Simulation summary

α-cristobalite SiO2(101) with 4.9 single silanols per nm², Cl atom (in Cl3HHfLaO2; bonded to Hf; one of 2 alike) of the adsorbed product of the step La-O-H* + HfCl4 → La-O-HfCl3* + HCl (earlier: LaCp3 binds at O-H and loses Cp as CpH, then H2O replaces the grafted group's Cp with OH, releasing CpH (twice)), coverage 0.61 per nm²
functional: r2SCAN+rVV10
remark: the product may have lower forms
bond length Cl-Hf: 2.36 Å
height above the adsorbate-free surface's top heavy atom: 2.6 Å

hydroxylated monoclinic ZrO2(001) surface (7.5 bridging OH/nm²), Cl atom (in Cl3Hf; bonded to Hf; one of 2 alike) of the adsorbed product of the step O-H* + HfCl4 → O-HfCl3* + HCl, surface coverage 0.93 nm⁻²
functional: r2SCAN+rVV10
remark: the product may have lower forms
bond length Cl-Hf: 2.39 Å
height above the adsorbate-free surface's top heavy atom: 2.8 Å

clean anatase-TiO2(101) slab, Cl atom (in Cl2Hf; bonded to Hf) of the adsorbed product of the step HfCl3* → HfCl2* + Cl* (earlier: HfCl4 dissociates at its bond to Cl), surface coverage 0.86 nm⁻²
functional: r2SCAN+rVV10
remark: the product may have lower forms
bond length Cl-Hf: 2.34 Å
height above the adsorbate-free surface's top heavy atom: 2.7 Å

(2×2)-O/Ru(0001) (0.25 ML, hcp hollow), Cl atom (bonded to Hf) of intact adsorbed HfCl4, surface coverage 0.99 nm⁻²
functional: r2SCAN+rVV10
bond length Cl-Hf: 2.33 Å
height above the adsorbate-free surface's top heavy atom: 3.6 Å

bare W(110), Cl atom (in C10H9ClHf; bonded to Hf, and to 2 W of the surface) of reacted HfCp2Cl2 (split into C10H9ClHf (on W), H (on W) and Cl (on W)), coverage 0.88 per nm²
functional: r2SCAN+rVV10
remark: other products may be lower
bond length Cl-Hf: 2.62 Å
shortest bond length Cl-W (to the surface): 2.63 Å
longest bond length Cl-W (to the surface): 2.69 Å
height above the adsorbate-free surface's top heavy atom: 2.3 Å

bare Si(100), with buckled dimers (p(2×2)), Cl atom (bonded to Hf, and to Si of the surface; one of 2 alike) of intact adsorbed HfCl4, coverage 0.85 per nm²
functional: r2SCAN+rVV10
remark: at best metastable, as a reacted form is lower
bond length Cl-Hf: 2.54 Å
bond length Cl-Si (to the surface): 2.28 Å
height above the adsorbate-free surface's top heavy atom: 1.6 Å

(0001)-oriented α-Al2O3 with its surface hydroxylated to 15.3 bridging OH per nm², Cl atom (in Cl2Hf; bonded to Hf; accepting an H bond from O) of the adsorbed product of the step O-H* + O-HfCl3* → (O)2HfCl2* + HCl (earlier: HfCl4 binds at O-H and loses Cl as HCl), surface coverage 0.73 nm⁻²
functional: r2SCAN+rVV10
remark: the product may have lower forms
bond length Cl-Hf: 2.52 Å
hydrogen-bond length from H to its acceptor (accepted from O): 2.28 Å
height above the adsorbate-free surface's top heavy atom: 2.7 Å

HfO2(-111) (monoclinic, hydroxylated, 2.3 terminal OH nm⁻² + 2.3 bridging OH nm⁻²), Cl atom (in ClHHfO; bonded to Hf) of the adsorbed product of the step (O)2HfCl2* + H2O → (O)2HfCl(OH)* + HCl (earlier: HfCl4 binds at O-H and loses Cl as HCl, then the grafted group loses Cl as HCl to another O-H), surface coverage 0.76 nm⁻²
functional: r2SCAN+rVV10
remark: the product may have lower forms
bond length Cl-Hf: 2.36 Å
height above the adsorbate-free surface's top heavy atom: 2.8 Å

β-Si3N4(0001) slab terminated by 6.0 NH2 and 6.0 NH per square nanometer of surface, Cl atom (in Cl3Hf; bonded to Hf) of the adsorbed product of the step N-H* + HfCl4 → N-HfCl3* + HCl, surface coverage 0.67 nm⁻²
functional: r2SCAN+rVV10
remark: the product may have lower forms
bond length Cl-Hf: 2.44 Å
height above the adsorbate-free surface's top heavy atom: 1.6 Å

pristine (10-10)-oriented slab of wurtzite-phase ZnO, Cl atom (in Cl3Hf; bonded to Hf) of the adsorbed product of the step HfCl4 → HfCl3* + Cl*, surface coverage 0.75 nm⁻²
functional: r2SCAN+rVV10
remark: the product may have lower forms
bond length Cl-Hf: 2.33 Å
height above the adsorbate-free surface's top heavy atom: 2.7 Å

OH-terminated MgO(111) with a bridging OH density of 13.1 nm⁻², Cl atom (in Cl3Hf; bonded to Hf; accepting an H bond from O; one of 3 alike) of the adsorbed product of the step O-H* + HfCl4 → O-HfCl3* + HCl, surface coverage 1.09 nm⁻²
functional: r2SCAN+rVV10
remark: the product may have lower forms
bond length Cl-Hf: 2.41 Å
hydrogen-bond length from H to its acceptor (accepted from O): 2.24 Å
height above the adsorbate-free surface's top heavy atom: 2.9 Å

GaN(0001), with OH on three in four of the top Ga atoms and H2O on the rest, Cl atom (in Cl3Hf; bonded to Hf; accepting an H bond from O; one of 3 alike) of the adsorbed product of the step O-H* + HfCl4 → O-HfCl3* + HCl, coverage 0.95 per nm²
functional: r2SCAN+rVV10
remark: the slab has an unscreened polarization field; the surface is metastable, as it has a lower form; the product may have lower forms
bond length Cl-Hf: 2.42 Å
hydrogen-bond length from H to its acceptor (accepted from O): 2.09 Å
height above the adsorbate-free surface's top heavy atom: 2.5 Å